Computed values

RPBE run on S-for-Al substitution at the Σ7 [-111] (321) symmetrical tilt GB of RuAl (CsCl prototype), GB solute coverage = 1.0 atoms nm⁻² (remark: not checked against measurements) finished: segregation energy at the most favourable site relative to the corresponding bulk RuAl site, negative if bound = -0.92 eV